Simulation summary

r²SCAN-D4//ωB97X-D3(BJ) gives the formation of Sn(CH2)(CH3)3 and H2 from Sn(CH3)4 and a free H atom via gas-phase abstraction an enthalpy change from reactants to products at 298 K of -18.7 kJ/mol. harmonic transition-state theory on rev-vdW-DF2 predicts that the reaction Ti(cyclo[CCHCHCHCH])(CH3)2(Cp)* → Ti(CH3)2(Cp)* + cyclo[CCHCHCHCH]* on Si/Ti-terminated C54-TiSi2(131) (axes a < b < c) (remark: this method missed its lab check on barriers) has a log10 of the reverse reaction rate per site in s⁻¹ at unit coverages and 300 °C of -12.1.